Simulation summary

Formula; Space group; Case; Functional; Remark; Result
loss of F⁻ from CF₃CHFCHF₂ on gas-phase electron attachment to leave neutral CHF₂CHCF₃; -; parent molecule: 1,1,1,2,3,3-hexafluoropropane; CCSD(T)//ωB97X-D3(BJ); not checked against measurements; thermochemical threshold at 0 K 1.35 eV
Al₃Nb; I4/mmm; point defect Ti_{Al}, Al on 4d in the ideal crystal, tetragonal D0_22 polymorph; RPBE; not checked against measurements; "formation energy relative to the most stable Ti site in the extreme Al-rich limit, where a native defect has zero formation energy 3.30 eV; formation energy relative to the most stable Ti site in the extreme Nb-rich limit, where a native defect has zero formation energy 0.38 eV; formation energy relative to the most stable Ti site, at the midpoint of the chemical potential range 1.39 eV"
inward diffusion of C at the Pd(100) surface; -; 1.6 C atoms/nm², from its most stable site up to 2.15 Å deep to that 2.15 to 4.3 Å deep; RPBE on rescaled rev-vdW-DF2 geometries; -; overall electronic energy barrier (w/o ZPVE) 1.20 eV
•Si≡C3 defect near the SiO₂/4H-SiC(11̄00) interface; -; 0.2 Å into the 4H-SiC from interface 1, total charge 0, reaction: Si• + H2 → Si-H + H; HSE06; "one path at one site in one model; a doubtful saddle; no saddle lies above both ends; this method missed its lab check"; forward activation energy 0.96 eV
gaseous SiH(NiPr2); -; name: (diisopropylamido)hydridosilicon; ωB97M-V//ωB97X-D3(BJ); -; "Si 3p contribution to the orbital from which the electron is removed in vertical ionisation 52 %; Si 3s contribution to the orbital from which the electron is removed in vertical ionisation 27 %; H 1s contribution to the orbital from which the electron is removed in vertical ionisation 14 %; r.m.s. radius of the orbital that loses an electron on vertical ionisation 1.6 Å"
V_O near the SiO₂/GaN(11̄00) interface; -; distance to interface 2 = 5.4 Å, in a-SiO₂, Si coordination number 2; HISS; "one site in one model; the same calculation in HSE06 missed its lab check"; +2/0 CTL relative to the GaN VBM 1.01 eV
the reaction Al(Me-amd)(CH3)2* → Al(CH3)2* + Me-amd* on Al/Co-terminated CoAl(110); -; Me-amd: N,N'-dimethylacetamidinate; optB88-vdW//rev-vdW-DF2; "this method puts whole depositions too far uphill; a bond is so stretched that an adsorbate may be little more than its pieces"; reaction energy relative to isolated adsorbed species, without coadsorbate interactions 0.09 eV
aqueous cleavage of the Ga-O bond of [Ga(OH)3-OSi(OH)3]⁻ (a cluster model of a silicate of Ga) by H2O2 (keeping its O-O bond); -; explicit solvation by 3 further H2O, 1 mol dm⁻³ etchant, mechanism in which the metal first coordinates the new ligand; ωB97M-V/C-PCM//B3LYP-D4; "this method missed its lab check; the metal has fewer neighbors than in many solids, so may react far more easily than its film; the metal may hold too few waters; ωB97M-V's barriers on metals are below measured ones; forms with a further bridge, which can be much lower, were left out"; "activation free energy at 25 °C (largest rise from the reactants or any earlier minimum) 69.1 kJ mol⁻¹; log10 k (Eyring, per bond, k in s⁻¹, 25 °C, 1 M etchant) 0.7"
monoclinic (P21/c) ZrO2 with N on 3.12% of the anion sites and compensating vacancies on 1.56% of the O sites; -; stress-free, Zr32O61N2 cell; HSE06; not checked against measurements; "shortest axis of the pseudocubic unit cell 5.157 Å; intermediate pseudocubic lattice parameter 5.199 Å; longest edge of the pseudocubic cell 5.321 Å"
MoSi₂N₄ (monolayer, free-standing), defect: V_Si; -; -; dielectric-dependent range-separated hybrid r²SCAN; such values missed their lab check; "(0/-) level relative to the valence band maximum 0.64 eV; (0/-) level's depth below the conduction band minimum 2.21 eV; (0/-1) charge transition level relative to the vacuum level -5.39 eV"
alpha-Al₂O₃; R3̄c; point defect Ge_{Al}, orientationally averaged, 1×10²⁰ cm⁻³ defects in the -3 charge state, Ge displaced from the lattice site on relaxation, without phonon–carrier scattering; HSE06 (partly with r²SCAN force constants) + T-matrix and Boltzmann transport; "the same calculation in r2SCAN missed its lab check on dopants that give free carriers; the defect's scattering is probably a little low; may not be converged in the phonon mesh"; lattice thermal conductivity at 300 K with defect scattering from force-constant changes only 23.0 W m-1 K-1
wet chemical oxidation of the Ge-Si bond in SiGe (cluster model GeF₃-SiH₃) by aqueous H₂O₂; -; with 3 extra water molecules treated explicitly, 1 mol L⁻¹ etchant, oxidation via a multistep mechanism; ωB97M-V/SMD//B3LYP-D4; this method missed its lab check; "Gibbs free energy of the reactant complex relative to the separated reactants at 25 °C 21.0 kJ mol⁻¹; G_rel of the intermediate (bond cleaved without replacement, T = 25 °C, isolated reactants as zero) -54.8 kJ mol⁻¹; Gibbs energy of the second transition state relative to the separated reactants (Ge-O forms, O-O breaks and H transfer, 25 °C) 12.2 kJ/mol; product-complex free energy at 25 °C, referenced to the free reactants -446.6 kJ mol⁻¹"
aqueous equilibrium [Cu(H2O)6]²⁺ + C10H12N2O8⁴⁻ ⇌ [Cu(C10H12N2O8)]²⁻ + 6 H2O; -; ligand, in any protonation state: ethylenediaminetetraacetate; ωB97M-V/SMD//B3LYP-D4 with 12 explicit outer waters; "this method missed its lab check; the method's mean absolute error on like measurements is 1.8 log units"; "log10 of the association constant at 25 °C 31.4; standard Gibbs energy of reaction (Δ_rG°) at 25 °C -179.3 kJ mol⁻¹"
amorphous InGaZnO₄; -; "Zn atom (bonded to 4 O; 3.61 Å from the defect) at an O vacancy holding two H (charge 0; as two H on metals; the missing O was bonded to 1 Ga and 2 Zn; nearest metals Zn at 1.5 Å, Zn at 2.7 Å, Zn at 2.8 Å, Zn at 3.5 Å and Ga at 3.5 Å)"; LAK on r²SCAN geometries; "such values missed their lab check; a learned potential made the glass; the structure isn't a minimum in HSE06; includes a lasting rearrangement of the glass"; QCC C_Q for Zn-67 26.6 MHz
clean Si(100)-p(2×2) with buckled dimers; -; SiH4 adsorbed, A = 1.18 nm² per cell; optB88-vdW//r²SCAN+rVV10; not checked against measurements; energy change on adsorption of the intact molecule (negative if bound) -0.42 eV
Al₅Mo; R3̄c; -; RPBE + Boltzmann transport; the same calculation in r2SCAN missed its lab check; "electrical resistivity due to phonon scattering at 673 K, current along a 52.0 μΩ cm; c-axis phonon-limited resistivity at 673 K 51.6 μΩ cm; direction-averaged phonon-limited resistivity at 673 K 51.8 μΩ cm"